| crystal | space group | system | method | remark | result |
|---|---|---|---|---|---|
| trigonal Mn1 Se2 Zn1(101̄0) surface | P3̄m1 | 6.5 Å slab | PBEsol | - | net magnetization 1.21 Bohr magnetons per atom |
| rhombohedral Na2 Nb1 O6 Sb1 | R3 | - | r2SCAN | doubtful: it includes the strain energy of another functional's geometry | enthalpy of formation -2.21 eV/atom |
| trigonal ordered Cd₀.₇₅Zn₀.₂₅S | P3m1 | neutral antisite Cd on the Zn sublattice, supercell size: 32 atoms, reference: pure elements | PBEsol | - | defect formation energy 0.18 eV |
| Tl2VCS | P-6m2 | (11-20) surface, 3.5 Å film | LDA | doubtful: it includes the strain energy of another functional's geometry | surface formation energy 0.82 J m⁻² |